Simulation summary

PBEsol gives tetragonal RbAlHf2O6 (space group P4/mmm) a conduction-band effective mass of 0.47 m₀.

r2SCAN gives Ti3Pt2NiSi3 (space group P3m1) (-2% uniaxial strain along [11-20]) (remark: doubtful) a conduction-band effective mass of 2.04 m₀.

r2SCAN predicts that monoclinic TiSnPt2S8 (space group C2/m) has a conduction-band effective mass of 0.40 m₀.

PBEsol predicts that MgAg2SiTe3S (space group P1) has a conduction-band effective mass of 0.13 m₀.